Calculated properties

[r2SCAN+rVV10] a-SiO₂ surface at a coverage of 4.1 OH/nm², band of the antisymmetric N-C stretch of CH3 bonded to N (mixed with the rock of CH3 bonded to N; one mode per cell) at the reacting site before the step O-H* + (O)2Hf(C5H5)(NMe2)* → (O)3Hf(C5H5)* + HNMe2 (earlier: HfCp(NMe2)3 binds at O-H and loses NMe2 as HNMe2, then the grafted group loses NMe2 as HNMe2 to another O-H), cell covering 1.5 square nanometres (remark: not checked against measurements; one small patch, and a learned potential made the glass): absolute IR intensity A per cell (E-field perpendicular to the surface) = 1.3 km/mol
[r2SCAN+rVV10] otherwise H-covered Si(110), band of the symmetric C-H stretch of CH3 bonded to Ge (one mode per cell) at the reacting site before the step CH3* + H* → CH4(g) (at two bonded surface atoms (Ge-CH3 and Ge-H)), 1.3 nm² cell (remark: not checked against measurements): absolute IR intensity A per cell (E-field perpendicular to the surface) = 3.6 km/mol
[PBEsol] bare (0001) facet of β-phase Si₃N₄, band of the rock of CH3 bonded to N (mixed with the N-C stretch of CH2 bonded to C and N; N-C stretch of CH3 bonded to N; the 2nd highest in wavenumber of 3 such; 6 modes per cell) at the reacting site after the step Hf(NEtMe)4 → Hf(NEtMe)3* + NEtMe*, cell covering 1.5 square nanometres (remark: not checked against measurements; the product may have lower forms): absolute IR intensity A per cell (E-field perpendicular to the surface) = 5.4 km/mol
[rev-vdW-DF2] aminated monoclinic HfO₂(001) with 3.8 bridging NH₂ and 3.8 bridging OH per square nanometre, band of the Mo-O stretch of O bonded to Hf and Mo (mixed with the wag of NH2 bonded to two Hf; one mode per cell) at the reacting site after the step N-H* + MoO2Cl2 → N-MoO2Cl* + HCl, cell covering 1.1 square nanometres (remark: not checked against measurements; the product may have lower forms): absolute IR intensity A per cell (E-field perpendicular to the surface) = 0.9 km/mol
[PBEsol] amorphous InGaZnO4 with 6.9 OH per nm², band of the skeletal bend at OH bonded to Ga and In (mixed with the skeletal bend at C bonded to three C and N; In-O stretch of OH bonded to Ga and In; one mode per cell) at the reacting site before the step O-H* + O-SiH2(NHtBu)* → (O)2SiH2* + tBuNH2 (earlier: SiH2(NHtBu)2 binds at O-H and loses NHtBu as tBuNH2), 1.2 nm² cell (remark: not checked against measurements; one small patch, and a learned potential made the glass; less sure, as it couples to atoms that were held; rough, from few k-points): IR intensity per cell summed over both in-plane directions = 15 km/mol
[rev-vdW-DF2] adsorbate-free Mo(110), band of the umbrella of CH3 bonded to N (2 modes per cell) at the reacting site before the step NMe2* → MeN=CH2* + H* (earlier: NMe2 is adsorbed alone), cell covering 1.1 square nanometres (remark: not checked against measurements): absolute IR intensity A per cell (E-field perpendicular to the surface) = 1.0 km/mol
[PBEsol] hydroxylated α-Al2O3(0001), with 15.3 bridging OH per nm², band of the antisymmetric C-H stretch of CH3 bonded to Si (6 modes per cell) at the reacting site before the step O-SiMe3* + Al2Me6 → O-Al2Me5* + SiMe4 (earlier: SiMe3(NMe2) binds at O-H and loses NMe2 as HNMe2), 1.4 nm² cell (remark: not checked against measurements): absolute IR intensity A per cell (E-field perpendicular to the surface) = 20 km/mol